DFT results

[GGA-PBEsol] Sc2SSe2 [C2/m]: hole mass (harmonic mean over directions) = 0.352 m_e
[r²SCAN+D3(BJ)] Hf4ZrSSe9 [P3m1]: hole mass (harmonic mean over directions) = 0.291 m_e
[GGA-PBEsol] La5V2O12 [C2/m], spins ferromagnetic: hole mass (harmonic mean over directions) = 2.653 m_e, largest spin moment on one atom = 0.376 μB
[GGA-PBEsol] BaCa4Te3Se2 [Cm], +1.2% biaxial strain in the (010) plane: hole mass (harmonic mean over directions) = 0.357 m_e, energy relative to the unstrained cell = 2.160 meV/atom, mean in-plane stress, positive in tension = 0.923 GPa
[rVV10] C2H6O6 [P21/c] (remark: doubtful): hole mass (harmonic mean over directions) = 1.780 m_e
[TASK] CsSbTe2 [R3m], +3.6% shear strain between [0001] and [11-20] (remark: doubtful): hole mass (harmonic mean over directions) = 1.466 m_e
[r²SCAN+D3(BJ)] ordered CdS0.25Te0.75 [P-43m], on the lattice of Hg4STe3: hole mass (harmonic mean over directions) = 0.224 m_e
[rVV10+SOC] SrPb2Te3 [P-3m1], on the lattice of SrSn2Te3: hole mass (harmonic mean over directions) = 0.102 m_e, shear modulus (Hill average) = 22.40 GPa, Young's modulus (Hill average) = 57.35 GPa, elastic constant C11 = 71.69 GPa, elastic constant C12 = 22.24 GPa
[GGA-PBEsol] Y2ZnSnO6 [C2/m], on the lattice of Y2ZnPtO6 (remark: doubtful): hole mass (harmonic mean over directions) = 0.935 m_e
[WC] K2LiAs [Cmcm]: hole mass (harmonic mean over directions) = 2.081 m_e
[DFT-LDA] ordered MoSe0.25Te1.75 [P3m1], -1.2% biaxial strain in the (0001) plane: hole mass (harmonic mean over directions) = 2.398 m_e, energy relative to the unstrained cell = 4.062 meV/atom, mean in-plane stress, positive in tension = -2.216 GPa
[MGGAC] Sr2OTe [P4/nmm], at 6 GPa: hole mass (harmonic mean over directions) = 0.746 m_e, median energy of the optical transitions = 6.995 eV
[TM] β-oxygen (O), +2% biaxial strain in the (0001) plane, other dimensions held (remark: doubtful): hole mass (harmonic mean over directions) = 4.851 m_e
[rev-vdW-DF2] HgCN2 [P21/c]: hole mass (harmonic mean over directions) = 1.048 m_e
[GGA-PBEsol] Sr2CaB2Se6 [C2/m], on the lattice of Ba2CaB2Se6: hole mass (harmonic mean over directions) = 0.552 m_e
[rVV10] carbon dioxide [P42/mnm], at 1.5 GPa (remark: doubtful: two programs disagree under rVV10): hole mass (harmonic mean over directions) = 2.501 m_e
[rVV10] C7H5ClO2 [P21] (remark: doubtful: the cell isn't fully relaxed): hole mass (harmonic mean over directions) = 2.700 m_e
[r²SCAN+D3(BJ)] ordered Bi2S0.5Te2.5 [Cm], +2.25% shear strain between [010] and [001]: hole mass (harmonic mean over directions) = 0.188 m_e, energy relative to the unstrained cell = 1.344 meV/atom, shear stress = 0.571 GPa
[DFT-LDA] C6H6IP [P21/m], at 2 GPa: hole mass (harmonic mean over directions) = 1.921 m_e
[r²SCAN] rhombohedral BiAlO3, +2% biaxial strain in the (10-10) plane, other dimensions held (remark: doubtful): hole mass (harmonic mean over directions) = 9.271 m_e
[r²SCAN+D3(BJ)] HfMo2S8 [P-3m1]: hole mass (harmonic mean over directions) = 0.717 m_e
[PBEsol+U] 3R-ScCuO2, +1.5% biaxial strain in the (0001) plane (remark: doubtful): hole mass (harmonic mean over directions) = 1.895 m_e
[DFT-LDA] C8H9FN2O3 [P-1] (remark: doubtful): hole mass (harmonic mean over directions) = 2.909 m_e
[r²SCAN+D3(BJ)-ATM] C17H22B10 [P-1], at 0.5 GPa (remark: doubtful: the cell isn't fully relaxed): hole mass (harmonic mean over directions) = 4.440 m_e